According to r2SCAN with spin-orbit coupling, pilsenite (Bi₄Te₃) has a r2SCAN+SOC band gap of 0.00 eV.

At the r2SCAN+rVV10 level, K2Ga2Al3F13 (C2/m) shows a mass per unit volume of 3.18 g cm⁻³, a formation energy with respect to competing phases of 101 meV atom⁻¹ and a cohesive energy of 4.82 eV per atom.

At the PBEsol level, Ac5CoSe4 (R-3m) shows a ΔH_f of -1.47 eV per atom.

According to r2SCAN, Ba2Pd (Pnma) has a cell volume per atom of 38.0 A^3/atom.

According to r2SCAN, for one domain at 0 K, AgAlGeSe₄ (I-4) has an absolute value of the piezoelectric charge constant d_33 along the c axis of 0.0 pC/N.

At the r2SCAN level, Nb₄ZnGaC₂ (P-6m2) shows a net spin moment of 0.00 μB/atom.

According to r2SCAN, Sr3Ti4P2O6 (P4/mbm) has a ΔH_f of -2.71 eV per atom.

According to r2SCAN, Na₂MgGeO₄ (I-4) has a cell volume per atom of 13.1 A^3/atom.

At the r2SCAN+U level, Li₃CrF₄ (P4/mmm) shows a cell volume per atom of 11.6 A^3/atom.

According to r2SCAN+D4, ZnSb₂O₃Cl₂ (Pnma) has a calculated E_g (freestanding monolayer) of 3.88 eV.

According to r2SCAN, SnBrF (Cmcm) has an electronic contribution to the dielectric constant of 6.06.

At the Boltzmann equation in PET-MAD, on a structure that the potential relaxed and DFT didn't level, AcSbO₄ (C2/c) (temperature: 300) shows an average phonon thermal conductivity at room temperature from Boltzmann transport with an ML potential of 5.90 W/m-K, a highest principal lattice thermal conductivity at room temperature from the Peierls–Boltzmann equation with a machine-learned force field of 7.28 W/m-K, a MLIP-BTE phonon thermal conductivity at room temperature, minimised over all directions of 4.63 W/m-K, a κ_L,max/κ_L,min at room temperature (MLIP, BTE) of 1.57, an average lattice thermal conductivity without isotope scattering at room temperature from the Boltzmann transport equation with a machine-learned interatomic potential of 5.90 W/m-K and an average phonon linewidth-to-frequency ratio at room temperature from the Boltzmann transport equation with a machine-learned interatomic potential of 1.9 %.